Relaxed structures from a DFT study of a regular Si-O bond near the interface of SiO2 on the polar faces of 4H-SiC (model 4)

They can include metastable forms and reference structures, such as a clean host or a free molecule. Learned potentials proposed many of the starting structures, and made any amorphous part.

A reaction's end (C92H10O63Si118), relaxed in r2SCAN:
283
Lattice="11.0972 0 0 -0.4268 11.089 0 -0.2095 -0.4619 25.8273" pbc="T T T"
C 8.885 4.118 0.644
C 10.213 9.21 0.555
C 1.645 0.39 0.709
C 9.738 1.12 0.717
C 6.713 1.914 0.686
C 0.762 3.326 0.709
C 7.177 9.96 0.685
C 4.181 10.663 0.741
C 3.769 2.572 0.827
C 5.922 4.713 0.809
C 2.947 5.531 0.776
C -0.043 6.276 0.761
C 8.047 7.029 0.79
C 5.072 7.734 0.825
C 2.183 8.558 0.764
Si 6.316 0.149 1.255
Si 0.352 1.605 1.343
Si 8.452 2.369 1.296
Si 10.594 4.566 1.34
Si 1.681 6.785 1.303
Si 9.77 7.517 1.309
Si 0.804 9.744 1.309
Si 8.921 10.456 1.257
Si 3.349 0.839 1.373
Si 2.479 3.814 1.353
Si 7.629 5.302 1.371
Si 4.646 6.004 1.36
Si 6.772 8.236 1.382
Si 5.446 3.054 1.514
Si 3.843 8.969 1.512
C 6.353 0.126 3.195
C 0.366 1.597 3.233
C 8.474 2.347 3.211
C 10.605 4.556 3.235
C 1.665 6.788 3.219
C 9.768 7.522 3.218
C 0.798 9.723 3.214
C 8.915 10.459 3.183
C 3.357 0.844 3.264
C 5.48 3.058 3.348
C 2.493 3.811 3.253
C 7.628 5.292 3.262
C 4.659 6.015 3.263
C 6.779 8.254 3.266
C 3.813 8.984 3.347
Si 9.753 1.102 3.839
Si -0.05 6.289 3.846
Si 10.187 9.237 3.849
Si 7.206 9.984 3.846
Si 1.645 0.36 3.865
Si 6.783 1.831 3.884
Si 3.762 2.571 3.909
Si 0.786 3.323 3.867
Si 8.907 4.06 3.872
Si 5.928 4.797 3.909
Si 2.935 5.54 3.863
Si 8.065 7.023 3.872
Si 5.089 7.741 3.913
Si 2.079 8.496 3.881
Si 4.232 10.725 3.893
C 9.756 1.102 5.741
C -0.054 6.282 5.741
C 10.187 9.241 5.743
C 7.205 9.983 5.747
C 1.649 0.363 5.755
C 6.784 1.836 5.774
C 3.779 2.576 5.783
C 0.79 3.319 5.754
C 8.909 4.054 5.761
C 5.93 4.798 5.784
C 2.934 5.541 5.751
C 8.06 7.018 5.762
C 5.078 7.752 5.787
C 2.075 8.5 5.764
C 4.227 10.722 5.775
Si 8.059 0.608 6.403
Si 5.075 1.35 6.412
Si 2.07 2.093 6.394
Si 10.185 2.822 6.395
Si 7.209 3.562 6.409
Si 4.214 4.306 6.39
Si 1.224 5.046 6.375
Si 9.338 5.782 6.385
Si 6.352 6.522 6.409
Si 3.361 7.265 6.392
Si 0.367 8.007 6.385
Si 8.481 8.748 6.383
Si 5.504 9.486 6.405
Si 2.512 10.227 6.391
Si 10.611 10.965 6.382
C -0.056 -0.117 8.278
C 8.058 0.61 8.303
C 5.077 1.346 8.307
C 2.075 2.102 8.281
C 10.187 2.821 8.301
C 7.211 3.563 8.307
C 4.219 4.301 8.272
C 1.225 5.045 8.262
C 9.333 5.78 8.278
C 6.341 6.522 8.294
C 3.362 7.264 8.28
C 0.367 8.008 8.281
C 8.478 8.748 8.28
C 5.503 9.487 8.306
C 2.514 10.229 8.284
Si 1.659 0.38 8.895
Si 9.757 1.096 8.939
Si 6.783 1.841 8.942
Si 3.79 2.581 8.899
Si 0.795 3.333 8.917
Si 8.92 4.059 8.935
Si 5.92 4.791 8.912
Si 2.937 5.527 8.883
Si -0.053 6.27 8.888
Si 8.047 7.015 8.894
Si 5.064 7.762 8.921
Si 2.085 8.499 8.896
Si 10.184 9.251 8.897
Si 7.211 9.979 8.938
Si 4.218 10.71 8.939
C 1.666 0.392 10.767
C 9.752 1.093 10.848
C 6.784 1.844 10.841
C 3.795 2.575 10.771
C 0.795 3.34 10.815
C 8.925 4.064 10.841
C 5.914 4.785 10.796
C 2.941 5.514 10.751
C -0.048 6.27 10.763
C 8.041 7.014 10.764
C 5.06 7.764 10.817
C 2.085 8.496 10.775
C 10.189 9.256 10.778
C 7.213 9.981 10.843
C 4.216 10.705 10.848
Si 9.765 7.513 11.335
Si 3.371 0.88 11.439
Si 0.371 1.607 11.417
Si 5.474 3.059 11.447
Si 2.527 3.787 11.416
Si 7.616 5.288 11.418
Si 4.629 6.026 11.399
Si 1.67 6.75 11.359
Si 6.778 8.252 11.433
Si 0.815 9.756 11.365
Si 6.355 0.121 11.483
Si 8.488 2.345 11.493
Si 10.631 4.583 11.496
Si 3.765 8.976 11.486
Si 8.919 10.447 11.519
C 1.706 6.697 13.203
C 9.758 7.51 13.155
C 0.856 9.803 13.209
C 0.357 1.613 13.275
C 2.64 3.668 13.318
C 7.578 5.276 13.303
C 4.61 6.029 13.271
C 6.785 8.245 13.325
C 6.354 0.124 13.384
C 3.408 1.03 13.359
C 8.471 2.359 13.418
C 5.321 3.013 13.366
C 10.659 4.607 13.505
C 3.744 8.977 13.465
C 8.926 10.417 13.552
C 3.784 2.577 13.789
Si 8.105 7.017 13.825
Si 1.674 0.422 13.878
Si 5.823 4.773 13.898
Si 2.942 5.46 13.877
Si 0.011 6.478 13.944
Si 5.095 7.707 13.937
Si 1.911 8.427 13.939
Si 10.358 9.106 13.948
Si 9.787 1.112 14.011
Si 6.738 1.862 14.015
Si 0.869 3.286 13.968
Si 8.873 4.113 14.025
Si 4.196 10.757 13.985
Si 7.14 9.942 14.06
H 3.766 2.594 14.882
C 0.388 8.014 15.162
O 8.419 6.987 15.447
O 1.501 0.45 15.526
O 5.664 4.889 15.53
O 2.83 5.426 15.508
O 10.06 1.219 15.644
O 6.928 1.921 15.644
O 0.894 3.026 15.613
O 5.372 7.496 15.556
O 4.261 10.673 15.627
O 8.609 4.351 15.651
O 6.765 9.856 15.692
Si 0.476 1.546 16.186
H 0.389 8.071 16.244
Si 8.455 5.742 16.497
Si 5.598 6.193 16.51
Si 5.453 10.21 16.638
Si 2.891 5.48 17.119
H 7.993 8.858 17.136
Si 6.72 1.852 17.244
O 7.037 6.022 17.308
O 9.772 5.751 17.416
O 1.434 6.075 17.52
O 4.298 6.253 17.48
O 6.252 0.36 17.589
O 5.509 2.863 17.577
O 0.579 1.476 17.772
O 4.851 9.194 17.772
O 3.184 4.096 17.902
O 7.996 8.87 18.1
O 8.01 2.05 18.215
Si -0.022 6.211 18.239
H 7.589 8.034 18.346
O -0.306 7.77 18.558
Si 4.463 3.432 18.662
O 10.495 10.408 19.145
Si 0.235 0.895 19.238
Si 4.55 9.633 19.321
O 3.894 -0.258 19.434
O 3.755 2.293 19.513
O 0.035 5.243 19.557
Si -0.041 8.968 19.608
O 5.391 4.321 19.675
O 10.115 1.808 19.812
Si 8.495 1.982 19.779
O 1.56 9.04 19.782
O 1.575 0.97 20.145
O 5.892 10.041 20.062
Si 3.193 0.973 20.201
O 2.226 6.486 20.228
O 4.002 8.371 20.187
O 7.915 3.388 20.394
Si 2.502 8.038 20.628
O 7.961 0.766 20.723
Si 1.073 5.463 20.762
Si 6.431 3.89 20.859
O 8.21 9.262 20.965
O 10.547 8.484 21.07
Si 7.049 10.36 21.095
O 1.81 4.163 21.398
O 5.8 2.591 21.583
O 8.564 6.738 21.718
O 3.651 1.063 21.765
Si 9.135 8.252 21.797
O 6.525 5.137 21.882
O 0.386 6.178 22.043
O 2.132 8.216 22.213
Si 4.573 2.153 22.516
O 6.551 10.109 22.627
Si 7.478 6.106 22.749
O 3.787 3.506 22.942
Si 2.447 4.371 22.895
Si 1.387 7.022 23.036
O 2.615 5.951 23.299
O 6.633 7.389 23.367
O 9.189 8.545 23.407
Si 6.249 8.959 23.733
O 5.205 1.54 23.886
O 8.228 5.177 23.892
O 7.655 2.549 24.047
O 4.641 9.035 23.951
O 2.967 -0.344 24.144
O 0.986 1.429 24.108
O 10.122 3.263 24.091
O 1.477 3.923 24.082
O -0.022 10.055 24.074
O 0.334 7.462 24.188
Si 10.374 8.674 24.515
Si 8.651 3.734 24.577
Si 1.469 0.002 24.679
Si 0.472 2.847 24.689
Si 6.273 2.275 24.859
Si 3.466 9.627 24.875
O 7.046 9.459 25.058
O 5.742 3.835 25.218
O 2.456 8.328 25.202
H 9.535 0.667 25.445
H 2.774 5.079 25.513
H -0.257 5.797 25.494
H 7.799 6.569 25.526
H 3.626 2.121 25.561
H 4.806 7.28 25.559

A reaction's end (C92H10O63Si118), relaxed in r2SCAN:
283
Lattice="11.0972 0 0 -0.4268 11.089 0 -0.2095 -0.4619 25.8273" pbc="T T T"
C 10.215 9.212 0.544
C 8.89 4.123 0.648
C 1.647 0.393 0.709
C 9.741 1.125 0.716
C 6.721 1.919 0.696
C 0.765 3.329 0.716
C 7.177 9.965 0.663
C 4.183 10.666 0.738
C 3.773 2.577 0.83
C 5.929 4.718 0.818
C 2.95 5.536 0.783
C -0.04 6.28 0.761
C 8.048 7.032 0.788
C 5.071 7.737 0.823
C 2.182 8.562 0.765
Si 8.921 10.459 1.245
Si 6.319 0.152 1.251
Si 0.354 1.608 1.345
Si 8.458 2.374 1.304
Si 10.598 4.57 1.344
Si 1.682 6.79 1.306
Si 9.772 7.521 1.306
Si 0.804 9.748 1.309
Si 3.352 0.843 1.373
Si 2.483 3.819 1.357
Si 7.634 5.306 1.379
Si 4.649 6.008 1.365
Si 6.772 8.241 1.373
Si 5.45 3.059 1.519
Si 3.843 8.972 1.512
C 6.353 0.131 3.192
C 0.365 1.602 3.234
C 8.476 2.354 3.215
C 10.606 4.562 3.238
C 1.664 6.794 3.221
C 9.767 7.528 3.215
C 0.795 9.729 3.213
C 8.912 10.464 3.174
C 3.357 0.85 3.264
C 2.493 3.817 3.256
C 7.629 5.299 3.267
C 4.659 6.021 3.266
C 6.778 8.261 3.26
C 3.811 8.989 3.346
C 5.481 3.064 3.352
Si 9.752 1.106 3.84
Si -0.052 6.295 3.848
Si 10.184 9.243 3.846
Si 7.205 9.989 3.844
Si 1.643 0.366 3.864
Si 6.784 1.836 3.884
Si 3.761 2.578 3.909
Si 0.786 3.329 3.87
Si 8.908 4.067 3.877
Si 5.929 4.803 3.913
Si 2.934 5.547 3.866
Si 8.064 7.03 3.873
Si 5.088 7.747 3.913
Si 2.076 8.502 3.882
Si 4.232 10.73 3.892
C 9.751 1.106 5.742
C -0.059 6.289 5.742
C 10.181 9.248 5.74
C 7.202 9.989 5.746
C 1.645 0.371 5.752
C 6.783 1.842 5.773
C 3.776 2.585 5.78
C 0.787 3.327 5.755
C 8.907 4.062 5.765
C 5.928 4.806 5.787
C 2.93 5.55 5.753
C 8.056 7.026 5.763
C 5.076 7.76 5.787
C 2.071 8.507 5.763
C 4.225 10.73 5.773
Si 8.054 0.612 6.406
Si 5.071 1.361 6.406
Si 2.067 2.1 6.392
Si 10.182 2.828 6.395
Si 7.206 3.569 6.41
Si 4.211 4.316 6.391
Si 1.219 5.055 6.378
Si 9.334 5.791 6.391
Si 6.35 6.531 6.413
Si 3.359 7.273 6.393
Si 0.36 8.015 6.383
Si 8.475 8.755 6.387
Si 5.502 9.493 6.405
Si 2.507 10.235 6.386
Si 10.606 10.969 6.381
C -0.063 -0.115 8.275
C 8.047 0.612 8.31
C 5.071 1.362 8.295
C 2.073 2.111 8.276
C 10.183 2.825 8.299
C 7.206 3.572 8.308
C 4.215 4.316 8.271
C 1.219 5.057 8.266
C 9.326 5.791 8.287
C 6.336 6.533 8.3
C 3.357 7.275 8.281
C 0.355 8.017 8.275
C 8.468 8.754 8.286
C 5.497 9.495 8.306
C 2.507 10.238 8.275
Si 1.651 0.387 8.886
Si 9.751 1.097 8.935
Si 6.771 1.852 8.941
Si 3.787 2.597 8.895
Si 0.793 3.34 8.911
Si 8.917 4.065 8.932
Si 5.915 4.802 8.917
Si 2.932 5.541 8.887
Si -0.06 6.285 8.896
Si 8.038 7.026 8.91
Si 5.061 7.772 8.929
Si 2.071 8.508 8.886
Si 10.172 9.255 8.904
Si 4.212 10.729 8.922
Si 7.2 9.979 8.952
C 1.654 0.402 10.753
C 9.744 1.088 10.838
C 6.769 1.856 10.838
C 3.794 2.6 10.766
C 0.795 3.346 10.803
C 8.927 4.065 10.833
C 5.912 4.803 10.803
C 2.937 5.529 10.755
C -0.055 6.288 10.774
C 8.028 7.023 10.789
C 5.048 7.781 10.829
C 2.061 8.507 10.755
C 10.169 9.257 10.79
C 4.207 10.735 10.813
C 7.195 9.975 10.87
Si 3.358 0.904 11.412
Si 0.361 1.615 11.405
Si 2.522 3.804 11.415
Si 7.621 5.289 11.421
Si 4.624 6.041 11.413
Si 1.67 6.763 11.37
Si 9.747 7.517 11.369
Si 3.734 9.018 11.436
Si 0.795 9.767 11.357
Si 6.341 0.132 11.479
Si 8.481 2.337 11.469
Si 5.469 3.086 11.461
Si 10.639 4.591 11.479
Si 6.761 8.245 11.492
Si 8.9 10.448 11.533
C 1.719 6.711 13.225
C 9.731 7.511 13.204
C 0.816 9.819 13.198
C 3.386 1.069 13.318
C 0.343 1.62 13.262
C 2.636 3.687 13.317
C 7.612 5.253 13.299
C 4.614 6.058 13.289
C 3.677 9.064 13.334
C 6.329 0.141 13.377
C 8.466 2.331 13.372
C 5.318 3.062 13.401
C 10.683 4.611 13.456
C 6.747 8.215 13.45
C 8.892 10.414 13.578
C 3.766 2.601 13.784
Si 1.662 0.437 13.856
Si 8.926 4.055 13.939
Si 5.869 4.848 13.935
Si 2.966 5.464 13.908
Si 8.104 6.956 13.918
Si 4.944 7.797 13.917
Si 1.901 8.465 13.917
Si 4.15 10.805 13.924
Si 9.776 1.104 14.002
Si 6.73 1.879 14.003
Si 0.869 3.292 13.953
Si 0.019 6.489 13.953
Si 10.337 9.12 13.967
Si 7.087 9.955 14.11
H 3.731 2.589 14.877
C 0.399 8.041 15.166
O 1.501 0.461 15.505
O 5.939 5.16 15.547
O 2.97 5.344 15.545
O 4.563 7.915 15.497
O 4.57 -0.278 15.566
O 10.056 1.211 15.634
O 6.935 1.94 15.633
O 0.885 3.03 15.599
O 8.84 4.099 15.579
O 8.457 6.721 15.551
O 6.633 9.909 15.735
Si 0.471 1.548 16.168
H 5.252 7.841 16.195
H 0.431 8.099 16.248
Si 8.757 5.402 16.515
Si 5.272 10.306 16.613
H 7.314 7.77 16.764
Si 6.092 5.903 16.981
Si 3.087 5.459 17.144
O 6.456 7.498 17.108
Si 6.69 1.893 17.224
O 10.194 5.564 17.208
O 5.524 2.979 17.529
O 6.1 0.446 17.578
O 7.5 5.255 17.557
O 4.584 6 17.58
O 1.721 6.243 17.575
O 0.574 1.448 17.757
O 4.607 9.341 17.755
O 3.148 4.063 17.971
O 7.985 2.005 18.204
Si 0.213 6.177 18.186
O -0.321 7.678 18.542
Si 4.461 3.408 18.675
O -0.537 10.324 19.093
Si 0.243 0.834 19.209
Si 4.553 9.615 19.354
O 3.819 2.185 19.453
O 0.234 5.186 19.491
Si 0.021 8.883 19.579
O 3.933 -0.313 19.74
O 5.386 4.271 19.715
O 1.625 8.902 19.709
O 10.091 1.699 19.79
Si 8.477 1.932 19.764
O 6.025 9.911 19.892
O 1.568 0.944 20.134
O 4.085 8.32 20.218
Si 3.179 0.988 20.284
O 2.382 6.404 20.299
O 7.929 3.342 20.393
Si 2.581 7.978 20.635
O 7.901 0.737 20.707
Si 1.187 5.403 20.763
Si 6.456 3.856 20.875
O 8.3 9.29 20.918
Si 7.061 10.302 21.035
O -0.497 8.448 21.054
O 1.887 4.11 21.45
O 5.815 2.571 21.616
O 8.578 6.751 21.717
Si 9.177 8.255 21.778
O 3.538 1.232 21.851
O 6.568 5.118 21.875
O 0.432 6.141 21.996
O 2.142 8.211 22.196
O 6.512 10.018 22.54
Si 4.581 2.217 22.575
Si 7.501 6.1 22.747
Si 2.498 4.385 22.948
O 3.892 3.612 23.028
Si 1.384 7.018 23.013
O 2.612 5.97 23.336
O 6.634 7.361 23.376
O 9.196 8.574 23.382
Si 6.237 8.93 23.716
O 5.215 1.548 23.915
O 8.254 5.181 23.891
O 4.632 9.02 23.948
O 2.975 -0.337 24.142
O 0.973 1.424 24.111
O 7.675 2.55 24.053
O 10.144 3.286 24.095
O 1.526 3.899 24.114
O 0.313 7.451 24.147
O -0.002 10.048 24.067
Si 10.376 8.677 24.503
Si 8.668 3.739 24.583
Si 1.475 0.004 24.679
Si 0.484 2.847 24.699
Si 6.296 2.282 24.876
Si 3.464 9.626 24.875
O 7.032 9.473 25.028
O 5.774 3.846 25.227
O 2.438 8.339 25.2
H 9.538 0.682 25.444
H 2.778 5.089 25.522
H -0.252 5.799 25.493
H 7.8 6.564 25.524
H 3.632 2.129 25.565
H 4.798 7.278 25.558

A reaction's end (C92H10O63Si118), relaxed in r2SCAN:
283
Lattice="11.0972 0 0 -0.4268 11.089 0 -0.2095 -0.4619 25.8273" pbc="T T T"
C 8.884 4.119 0.642
C 10.212 9.212 0.555
C 1.644 0.39 0.708
C 9.737 1.12 0.717
C 6.713 1.915 0.685
C 0.761 3.327 0.708
C 7.176 9.961 0.685
C 4.18 10.664 0.74
C 3.768 2.572 0.826
C 5.921 4.713 0.808
C 2.946 5.532 0.775
C -0.044 6.277 0.76
C 8.046 7.03 0.788
C 5.071 7.734 0.824
C 2.182 8.559 0.763
Si 6.315 0.15 1.254
Si 0.351 1.606 1.342
Si 8.451 2.37 1.295
Si 10.593 4.567 1.339
Si 1.68 6.786 1.302
Si 9.769 7.518 1.308
Si 0.804 9.744 1.309
Si 8.92 10.457 1.257
Si 3.348 0.839 1.373
Si 2.479 3.815 1.352
Si 7.628 5.302 1.37
Si 4.645 6.004 1.359
Si 6.771 8.236 1.381
Si 5.445 3.054 1.513
Si 3.842 8.969 1.512
C 6.351 0.127 3.195
C 0.365 1.597 3.232
C 8.473 2.348 3.21
C 10.604 4.556 3.234
C 1.664 6.789 3.218
C 9.766 7.523 3.217
C 0.797 9.724 3.213
C 8.914 10.46 3.182
C 3.356 0.845 3.263
C 5.479 3.058 3.347
C 2.492 3.812 3.253
C 7.627 5.293 3.261
C 4.658 6.016 3.262
C 6.778 8.255 3.265
C 3.812 8.984 3.346
Si 9.752 1.103 3.838
Si -0.051 6.29 3.845
Si 10.186 9.238 3.848
Si 7.204 9.985 3.845
Si 1.644 0.361 3.864
Si 6.782 1.832 3.883
Si 3.761 2.572 3.908
Si 0.785 3.323 3.867
Si 8.906 4.061 3.871
Si 5.927 4.797 3.908
Si 2.934 5.541 3.862
Si 8.064 7.023 3.872
Si 5.087 7.741 3.912
Si 2.078 8.497 3.881
Si 4.231 10.725 3.892
C 9.754 1.103 5.74
C -0.055 6.283 5.74
C 10.185 9.242 5.742
C 7.203 9.984 5.746
C 1.648 0.364 5.753
C 6.783 1.836 5.773
C 3.778 2.576 5.782
C 0.788 3.32 5.753
C 8.908 4.055 5.76
C 5.928 4.798 5.783
C 2.933 5.542 5.75
C 8.058 7.019 5.761
C 5.077 7.753 5.785
C 2.074 8.501 5.763
C 4.225 10.723 5.774
Si 8.058 0.609 6.402
Si 5.073 1.351 6.411
Si 2.068 2.094 6.393
Si 10.184 2.823 6.394
Si 7.208 3.563 6.408
Si 4.213 4.307 6.39
Si 1.222 5.046 6.374
Si 9.337 5.782 6.384
Si 6.351 6.523 6.408
Si 3.36 7.265 6.391
Si 0.366 8.008 6.384
Si 8.479 8.749 6.382
Si 5.503 9.487 6.404
Si 2.51 10.228 6.39
Si 10.609 10.966 6.381
C -0.058 -0.116 8.277
C 8.056 0.61 8.302
C 5.076 1.347 8.306
C 2.074 2.103 8.28
C 10.185 2.822 8.3
C 7.21 3.564 8.306
C 4.218 4.302 8.271
C 1.224 5.046 8.261
C 9.332 5.781 8.277
C 6.339 6.523 8.293
C 3.36 7.264 8.278
C 0.366 8.009 8.28
C 8.476 8.748 8.278
C 5.501 9.487 8.305
C 2.512 10.23 8.283
Si 1.657 0.381 8.894
Si 9.756 1.097 8.939
Si 6.782 1.843 8.941
Si 3.789 2.582 8.898
Si 0.794 3.334 8.916
Si 8.918 4.06 8.935
Si 5.918 4.792 8.912
Si 2.936 5.528 8.882
Si -0.055 6.271 8.887
Si 8.045 7.016 8.893
Si 5.062 7.762 8.919
Si 2.083 8.5 8.895
Si 10.182 9.252 8.896
Si 7.21 9.98 8.936
Si 4.216 10.711 8.938
C 2.939 5.514 10.749
C 1.663 0.393 10.766
C 9.75 1.094 10.848
C 6.782 1.845 10.84
C 3.793 2.576 10.77
C 0.793 3.341 10.814
C 8.924 4.066 10.842
C 5.912 4.786 10.796
C -0.05 6.271 10.761
C 8.039 7.014 10.763
C 5.058 7.765 10.814
C 2.084 8.497 10.774
C 10.187 9.257 10.777
C 7.21 9.982 10.841
C 4.214 10.705 10.846
Si 9.763 7.513 11.334
Si 3.369 0.88 11.437
Si 0.369 1.608 11.416
Si 5.472 3.06 11.446
Si 2.525 3.787 11.416
Si 7.613 5.289 11.421
Si 4.627 6.027 11.398
Si 1.669 6.75 11.357
Si 6.776 8.252 11.431
Si 0.813 9.756 11.364
Si 6.353 0.122 11.481
Si 8.487 2.347 11.494
Si 10.629 4.584 11.497
Si 3.763 8.976 11.485
Si 8.917 10.448 11.516
C 1.704 6.698 13.2
C 9.756 7.51 13.154
C 0.853 9.803 13.207
C 0.355 1.613 13.275
C 2.638 3.669 13.318
C 7.575 5.278 13.306
C 4.607 6.03 13.269
C 6.782 8.245 13.321
C 6.351 0.127 13.381
C 3.406 1.03 13.357
C 8.47 2.362 13.42
C 5.318 3.013 13.364
C 10.658 4.608 13.505
C 3.743 8.977 13.464
C 8.923 10.417 13.548
C 3.782 2.577 13.788
Si 8.102 7.018 13.829
Si 1.673 0.422 13.875
Si 5.819 4.775 13.901
Si 2.94 5.462 13.875
Si 0.01 6.479 13.943
Si 5.094 7.706 13.938
Si 1.909 8.427 13.937
Si 10.356 9.105 13.946
Si 9.784 1.111 14.009
Si 6.737 1.865 14.014
Si 0.867 3.287 13.969
Si 8.872 4.118 14.032
Si 7.136 9.941 14.05
Si 4.194 10.758 13.982
H 3.765 2.594 14.881
C 0.388 8.014 15.161
O 8.417 6.997 15.448
O 1.502 0.446 15.524
O 5.643 4.887 15.529
O 2.818 5.43 15.505
O 10.059 1.207 15.645
O 6.927 1.924 15.644
O 0.889 3.022 15.615
O 5.374 7.494 15.555
O 4.256 10.676 15.625
O 8.619 4.367 15.656
O 6.757 9.856 15.681
Si 0.475 1.54 16.182
H 0.391 8.068 16.243
Si 8.454 5.76 16.508
Si 5.604 6.193 16.516
Si 5.447 10.204 16.632
H 7.996 8.978 17.035
Si 2.893 5.484 17.115
Si 6.721 1.848 17.243
O 7.033 5.996 17.302
O 9.781 5.765 17.414
O 1.44 6.079 17.526
O 4.296 6.257 17.478
O 6.262 0.351 17.583
O 5.508 2.85 17.586
O 0.573 1.454 17.77
O 4.846 9.192 17.767
O 3.185 4.094 17.892
O 8.068 8.923 17.994
O 8.015 2.038 18.215
Si -0.016 6.214 18.242
H 8.689 9.621 18.226
O -0.279 7.777 18.575
Si 4.456 3.429 18.66
O 10.48 10.387 19.144
Si 0.236 0.886 19.239
Si 4.571 9.625 19.319
O 3.919 -0.258 19.439
O 3.735 2.294 19.508
O 0.044 5.247 19.561
Si -0.008 8.96 19.634
O 5.38 4.319 19.676
O 10.115 1.793 19.813
Si 8.493 1.986 19.782
O 1.585 9.06 19.808
O 5.92 10.039 20.045
O 1.577 0.937 20.14
Si 3.2 0.965 20.199
O 2.233 6.497 20.233
O 4.023 8.374 20.201
O 7.914 3.393 20.387
Si 2.525 8.043 20.645
O 7.958 0.775 20.73
Si 1.083 5.469 20.765
Si 6.428 3.895 20.854
O 8.252 9.3 20.957
O 10.567 8.483 21.09
Si 7.056 10.362 21.096
O 1.821 4.169 21.397
O 5.801 2.594 21.58
O 8.561 6.753 21.718
O 3.651 1.065 21.765
Si 9.141 8.261 21.798
O 6.527 5.14 21.879
O 0.396 6.179 22.049
O 2.147 8.216 22.227
Si 4.575 2.154 22.515
O 6.555 10.093 22.62
Si 7.479 6.109 22.746
O 3.79 3.504 22.947
Si 2.452 4.372 22.898
Si 1.393 7.023 23.046
O 2.621 5.951 23.309
O 6.63 7.384 23.373
O 9.186 8.552 23.409
Si 6.247 8.953 23.735
O 5.209 1.538 23.882
O 8.232 5.178 23.886
O 4.64 9.036 23.95
O 7.655 2.55 24.045
O 2.967 -0.342 24.143
O 0.986 1.429 24.107
O 10.121 3.262 24.09
O 1.476 3.922 24.079
O -0.021 10.055 24.073
O 0.332 7.463 24.189
Si 10.372 8.676 24.517
Si 8.651 3.735 24.574
Si 1.469 0.003 24.679
Si 0.471 2.847 24.688
Si 6.274 2.275 24.858
Si 3.466 9.628 24.875
O 7.043 9.461 25.058
O 5.742 3.835 25.216
O 2.455 8.329 25.201
H 9.534 0.668 25.444
H 2.774 5.08 25.512
H -0.258 5.798 25.493
H 7.798 6.569 25.525
H 3.625 2.122 25.56
H 4.804 7.279 25.558
